Simulation summary

Calculations on migration of the Br interstitial in Ti5Si3 (space group P63/mcm, hexagonal) (at the highest-energy transition state for diffusion along [001], Br coordinated by 3 Ti) with r²SCAN yield a lower Br vibrational frequency ħω normal to the jump path in a rigid host lattice of 34 meV and a ħω of Br (stiffer of two modes perpendicular to the path, fixed host) of 34 meV.

With r²SCAN, we obtain for Br migration by the interstitial mechanism in Ni2Al3 (space group P-3m1) (at rest Br takes a site of Ni and pushes that atom out, at the highest saddle for diffusion within the (001) plane, Br next to 8 Al and 5 Ni) a lower Br vibrational frequency ħω normal to the jump path in a rigid host lattice of 15 meV and a ħω of Br (stiffer of two modes perpendicular to the path, fixed host) of 19 meV.